Calculated properties

| crystal | case | functional | remark | result |
|---|---|---|---|---|
| bare noncrystalline HfO2 | tetrakis(dimethylamido)hafnium adsorbed on a full inhibitor layer of butanethiol (bound by BuSH → C4H9S* + H*; 0.8 per nm²), A = 1.19 nm² per cell | transition-state theory on ωB97M-V//r2SCAN+rVV10 | not checked against measurements; one patch of a glass that a learned potential made; with estimated vibrations | activation energy for molecular desorption from the Arrhenius equation at 250 °C 3.53 eV; log10 of the molecular desorption rate constant in s⁻¹ at 150 °C -19.5; log10 of the molecular desorption rate constant in s⁻¹ at 250 °C -11.4; log10 of the molecular desorption rate constant in s⁻¹ at 350 °C -6.0 |
| Ru(0001), with a full layer of H in fcc hollows | reaction Ru(tmm)(CO)3 → Ru(tmm)(CO)2* + CO* (Ru(tmm)(CO)3 = tricarbonyl(trimethylenemethane)ruthenium), 1.01 nm² cell | rev-vdW-DF2//r2SCAN+rVV10 | not checked against measurements | reaction energy with the products still adsorbed, referenced to the separated reactants -0.09 eV |
| TiN(111) + 1 ML O (next-layer N sites) + 1/3 ML H (on O) | reaction C5H13O3Si* + H2O → C5H14O3Si + OH* at a full inhibitor layer of trimethoxy(propyl)silane (bound by Si(nPr)(OMe)3 + H* → SiC5H13O2* + CH4O; 1.8 per nm²), in-plane cell area 1.62 nm², pressure of the gas 10 Pa | transition-state theory on r2SCAN+rVV10 | this method missed its lab check on layers' densities and losses; a higher saddle may lie on the way | Arrhenius Ea of the reaction from the adsorbed state at 250 °C 2.40 eV; log10 A (s⁻¹), reaction from the adsorbed state, 250 °C 12.3; log10 of the rate constant from the adsorbed state in s⁻¹ at 250 °C -10.9; log10 of the back-reaction rate constant in s⁻¹ at 250 °C -8.9; log10 of the reaction probability per impingement at T = 250 °C -20.7 |
| W(110)-(2×1)-O (0.5 ML, threefold hollow sites) | reaction MoCl5 → MoCl4* + Cl* at a full inhibitor layer of butanethiol (bound by BuSH → C4H9S* + ½ H2; 5.3 per nm²), less one molecule per cell,, A = 1.70 nm² per cell | optB88-vdW//r2SCAN+rVV10 | not checked against measurements; an unconfirmed saddle; the adsorbed precursor is ionized, so this holds only at about one per cell; the reference layer relaxed to a lower form | surface reaction barrier starting from the adsorbed state 0.78 eV |
| amorphous SiO2 with 4.1 OH/nm² | reaction O-H* + Ru(EtCp)2 → O-Ru(EtCp)* + EtCpH (Ru(EtCp)2 = bis(ethylcyclopentadienyl)ruthenium) at a full inhibitor layer of phenol (bound by phenol + OH* → C6H5O* + H2O; 4.1 per nm²), less one molecule per cell,, A = 1.45 nm² per cell | HSE06-D3(BJ)//r2SCAN+rVV10 | not checked against measurements; from a constrained structure, not a true saddle; one patch of a glass that a learned potential made; the slab has a lower form | apparent activation energy relative to the separated reactants 5.50 eV; surface reaction barrier starting from the adsorbed state 6.43 eV |
| amorphous WO3, OH coverage 4.1 nm⁻² (native WOx model) | reaction O-H* + Ru(PhEt)(Et-chd) → O-Ru(PhEt)(Et-chd·H)* (Ru(PhEt)(Et-chd) = (1-ethyl-1,4-cyclohexadiene)(ethylbenzene)ruthenium), in-plane cell area 1.46 nm², pressure of the gas 10 Pa | transition-state theory on rev-vdW-DF2//r2SCAN+rVV10 | this method missed its lab check on sticking probabilities; a higher saddle may lie on the way; a lower path may exist; an electron probably moves on adsorption; an upper limit; crowded by its periodic images; one patch of a glass that a learned potential made; the adsorbed molecule is an ion; the product can fall back, so it assumes a further step that takes 1 s; with estimated vibrations | log10 of the net rate per site in s⁻¹ at 150 °C, ignoring competing reactions -5.6; log10 of the net rate per site in s⁻¹ at 250 °C, ignoring competing reactions -4.9; log10 of the net rate per site in s⁻¹ at 350 °C, ignoring competing reactions -4.6; log10 of the net rate per site in s⁻¹ at 450 °C, ignoring competing reactions -5.6 |
| clean copper (111) surface | reaction Ru(chd)(CO)3 → Ru(CO)3* + chd* (Ru(chd)(CO)3 = tricarbonyl(1,3-cyclohexadiene)ruthenium) at a full inhibitor layer of pyridine (bound by pyridine → C5H4N* + ½ H2; 4.7 per nm²), less one molecule per cell,, in-plane cell area 1.48 nm², pressure of the gas 10 Pa | transition-state theory on optB88-vdW//r2SCAN+rVV10 | not checked against measurements; from a constrained structure, not a true saddle; the inhibitors move aside, over an unknown barrier; with estimated vibrations | Arrhenius Ea of the reaction from the adsorbed state at 250 °C 2.86 eV; log10 of the rate constant from the adsorbed state in s⁻¹ at 250 °C -13.5; log10 of the back-reaction rate constant in s⁻¹ at 250 °C -13.2; log10 of the reaction probability per impingement at T = 250 °C -24.4 |
| bare Mo(110) | dicarbonyl(methylcyclopentadienyl)(nitrosyl)molybdenum adsorbed on a full inhibitor layer of aniline (bound by aniline → C6H6N* + ½ H2; 2.6 per nm²), 1.54 nm² cell | rev-vdW-DF2//r2SCAN+rVV10 | not checked against measurements | molecular ΔE_ads (negative for binding) -0.62 eV |